First-principles data

Task: estimate the r2SCAN+rVV10 result for substitutional vanadium on the Zr site in 1T-ZrTe2 in No. 164 (1 of 9 replaced).
Answer: DOS near E_F (about ±0.4 eV) 0.309 states/eV per atom, spin polarisation in the vicinity of the Fermi level 30.50 %, total magnetization of the cell 2.091 Bohr magnetons and maximum site-projected spin moment 2.095 Bohr magnetons